Computed values

- hydroxylated m-ZrO2(-111) slab with 4.5 bridge-bonded OH per nm² of surface, C atom (bonded to 3 H and C; one of 2 alike) of intact adsorbed acetylacetone (enol), adsorption density 0.75 nm⁻²: HSE06 ΔSCF on r2SCAN+rVV10 geometries (remark: its lab check passed, but had no case like this; at best metastable, as a reacted form is lower; a bond of the surface opens) E_B(C 1s) (adsorbate-free surface E_vac = 0, calibrated to one experimental line) 289.79 eV
- substitutional W on an In site near the amorphous Al2O3/amorphous In3GaZn2O8 interface, 0.3 angstroms inside the In3GaZn2O8 (amorphous) from interface 1: r²SCAN (remark: one site in one model; shallow levels aren't counted) charge state stable throughout the band gap of amorphous In3GaZn2O8 3 e
- wurtzite BeO (P63mc), P on O's site, neutral, 1 unpaired electron, 1e20 defects/cm³, averaged over directions: r2SCAN + T-matrix and Boltzmann transport (remark: this method missed its lab check; leaves out scattering by the defect's spin or reorientation; the change in the bonds probably reaches beyond the atoms calculated) κ_L at 200 K 156 W/(m·K), κ_L at 400 K 110 W/(m·K), κ_L at 600 K 82.3 W/(m·K)
- gaseous WO2I2, name: diiododioxotungsten: ωB97X-D3(BJ) net Hirshfeld charge on the W atom 0.63 e, Hirshfeld net atomic charge on each oxygen -0.29 e, Hirshfeld net atomic charge on each iodine -0.02 e
- WNiP (P-62m), r2SCAN structure: PBEsol v_F (Fermi-surface average) 2.60 ×10⁵ m/s
- a-InGaO (In:Ga = 1:1), O atom (bonded to 2 In and 2 Ga; 3.90 Å from the defect) at an O vacancy holding one H (charge +1; as H on metal; the missing O was bonded to 3 In; nearest metals In at 2.0 Å, In at 2.2 Å, In at 2.5 Å, Ga at 3.4 Å and In at 3.4 Å): LAK on r2SCAN geometries (remark: such values missed their lab check; a learned potential made the glass) ¹⁷O NMR quadrupolar coupling parameter C_Q -2.85 MHz
- P(ads) on Co(0001): rev-vdW-DF2 q_Bader(ads) -0.19 e, Δφ on adsorption at 0.85 nm² per adsorbate 0.03 eV, highest harmonic vibrational frequency of the adsorbate 338 cm^-1
- the gas-phase reaction MoI4 → MoI3 + I: a collision-limit estimate on CCSD(T)//PBE0-D3(BJ) (remark: not checked against measurements) upper-limit estimate of log10(k_∞ / s⁻¹) at T = 200 °C -6.7, upper-limit estimate of log10(k_∞ / s⁻¹) at T = 300 °C -2.5, upper-limit estimate of log10(k_∞ / s⁻¹) at T = 400 °C 0.4
- ZrO2:(Gd,F) in the polar Pca2₁ phase, 3.12% cation-site Gd and 1.56% anion-site F, fully relaxed, one Zr31GdO63F SQS, lowest unconstrained polarization switching pathway found for 32 f.u.: r2SCAN+rVV10 (remark: 4f levels left out) volume per cation at the transition state 34.20 Å3, computed band gap E_g (at the transition state) 4.66 eV
- [MoCl(OH)5]²⁻ dianion in the aqueous phase, octahedrally coordinated, triplet spin state: ωB97M-V/SMD//B3LYP-D4 with no outer waters IAO charge on Mo 1.62 e, IAO charge on the Cl ligand -0.68 e, mean q_IAO per OH ligand -0.59 e, max q_IAO(H) 0.373 e, spin population ρ_s(Mo) 1.87
- an isolated pair of neutral C and I atoms, lowest electronic state found, head-on collision, by centre-of-mass energy: scalar-relativistic LDA (remark: not checked against measurements) distance of closest approach at 1000 eV 0.4358 Å, distance of closest approach at 3000 eV 0.2757 Å
- amorphous SiO2 surface bearing 4.1 OH groups per nm², bis(cyclopentadienyl)dihydridomolybdenum adsorbed on a full inhibitor layer of bis(dimethylamino)dimethylsilane (bound by SiMe2(NMe2)2 + H* → SiC4H12N* + C2H7N; 2.1 per nm²), less one molecule per cell,, 1.45 nm² surface unit cell: transition-state theory on r2SCAN+rVV10 (remark: not checked against measurements; one patch of a glass that a learned potential made; the reference layer relaxed to a lower form; the slab has a lower form; with estimated vibrations) activation energy for molecular desorption from the Arrhenius equation at 250 °C 0.63 eV, base-10 logarithm of the Arrhenius A factor for non-dissociative desorption in s⁻¹ at 250 °C 17.0, lg(k_des/s⁻¹), molecular desorption, T = 150 °C 9.5, lg(k_des/s⁻¹), molecular desorption, T = 250 °C 11.0, lg(k_des/s⁻¹), molecular desorption, T = 350 °C 11.9
- free pair of neutral copper and lutetium atoms, lowest state identified, negative values mean the lutetium end is negative: scalar-relativistic r2SCAN net electric dipole at a pair distance of 0.8 Å 4.00 D, net electric dipole at a pair distance of 0.9 Å 4.06 D, net electric dipole at a pair distance of 1 Å 4.18 D, net electric dipole at a pair distance of 1.1 Å 4.25 D, net electric dipole at a pair distance of 1.2 Å 4.23 D, net electric dipole at a pair distance of 1.3 Å 4.22 D
- gas-phase dissociative ionization e⁻ + InMe(NH2)2 → In(NH2)2⁺ + CH3 + 2 e⁻: PBE0-D3(BJ)//ωB97X-D3(BJ) (remark: not checked against measurements) thermochemical threshold E_th(0 K) 9.28 eV
- bixbyite In2O3 (Ia-3), Sn on In's site next to interstitial O, charge -1, on the In site with 6 O at 2.13 to 2.23 Å, atom: Sn with 7 O at 2.06 to 2.30 Å, part of the defect: r2SCAN ΔSCF (remark: such values missed their lab check, which had only other elements) Sn 3d core-level binding energy shift relative to substitutional Sn on the In site in charge state +1 -0.89 eV, initial-state component of the Sn 3d XPS chemical shift, referenced to tin substituting for indium in the +1 charge state -0.83 eV, final-state screening term in ΔE_B(Sn 3d) relative to Sn_In(q = +1) -0.06 eV
- a shorted capacitor of polar (Pca21) Hf0.5Zr0.5O2 (001) between W(110) electrodes, 8 cation planes thick, ordered alloy, bcc W strained to fit the film, abrupt single-domain model, polarization counted from cubic fluorite, with 1/2 O removed and 1/2 F added for each outermost cation at its top interface, polarized away from the top interface: r2SCAN+rVV10 (remark: not checked against measurements) change in conduction band offset at the top electrode relative to the stoichiometric interface -0.24 eV